Calculated properties

## trigonal Hf₂ZrTi₂S₁₀ [P3m1, No. 156], substitutional bromine on the sulfur site (Br_S) (site 8 of 10), substituted fraction x = 1/30
rVV10 results
remark: doubtful
total spin magnetic moment of the cell: 0.405 Bohr magnetons
highest spin moment of any atom: 0.057 Bohr magnetons

## Si [Ia-3], V substituting for Si, 1 in 64
r2SCAN results
remark: doubtful: the moment doesn't fit the electron count, so bands are partly filled on this k-mesh
total spin magnetic moment of the cell: 2.5 Bohr magnetons
highest spin moment of any atom: 2.022 Bohr magnetons

## rhombohedral Ca₂NBr [R3̄m, No. 166], neutral vacancy on the calcium sublattice (V_Ca), supercell of 28 atoms
TPSS results
total spin magnetic moment of the cell: 2.001 Bohr magnetons
highest spin moment of any atom: 0.392 Bohr magnetons

## KHgC2N2I [Cmcm], neutral I-on-Hg antisite, 28-atom cell
LDA results
remark: doubtful
total spin magnetic moment of the cell: 0.005 Bohr magnetons
highest spin moment of any atom: 0.000 Bohr magnetons

## wolframite-type InVO₄ [P2/c, No. 13], substitutional sodium on the indium site (Na_In), substituted fraction x = 1/4
PBEsol results
total spin magnetic moment of the cell: 2 Bohr magnetons
highest spin moment of any atom: 0.509 Bohr magnetons

## cubic HfV₂O₇ [Pa3̄, No. 205], substitutional lutetium on the hafnium site (Lu_Hf), substituted fraction x = 1/4
r²SCAN+D3(BJ)-ATM results
total spin magnetic moment of the cell: 1 Bohr magnetons
highest spin moment of any atom: 0.062 Bohr magnetons

## rhombohedral ordered Sn₀.₀₆₂₅Ge₀.₈₇₅Si₀.₀₆₂₅ [R3m, No. 160], neutral hydrogen in an interstitial position (Hᵢ), supercell of 48 atoms
HSE06 results
remark: doubtful
total spin magnetic moment of the cell: 0.500 Bohr magnetons
highest spin moment of any atom: 0.040 Bohr magnetons

## trigonal InAl₅N₆ [P3m1, No. 156], substitutional carbon on the nitrogen site (C_N) (site 2 of 6), dopant: C, 16.7%
WC results
remark: doubtful
total spin magnetic moment of the cell: 0.131 Bohr magnetons
highest spin moment of any atom: 0.084 Bohr magnetons

## monoclinic ordered In₀.₆₂₅Ga₀.₃₇₅As [Pm, No. 6], neutral vacancy on the arsenic sublattice (V_As) (site 5 of 8), supercell of 32 atoms
r2SCAN results
remark: doubtful
total spin magnetic moment of the cell: 0.481 Bohr magnetons
highest spin moment of any atom: 0.056 Bohr magnetons

## B₂O₃-II, substitutional bromine on the oxygen site (Br_O) (3-fold site), substituted fraction x = 1/18
r2SCAN results
total spin magnetic moment of the cell: 1 Bohr magnetons
highest spin moment of any atom: 0.151 Bohr magnetons

## rhombohedral NiZrF₆ [R3̄, No. 148], neutral vacancy on the nickel sublattice (V_Ni), supercell of 32 atoms
PBEsol results
remark: doubtful
total spin magnetic moment of the cell: 4 Bohr magnetons
highest spin moment of any atom: 1.092 Bohr magnetons

## wurtzite ZnSe [P6₃mc, No. 186], substitutional ruthenium on the zinc site (Ru_Zn), substituted fraction x = 1/18
DD-r²SCANH results
remark: doubtful: a missing or small moment may come from starting with too little spin, or none
total spin magnetic moment of the cell: 2 Bohr magnetons
highest spin moment of any atom: 1.455 Bohr magnetons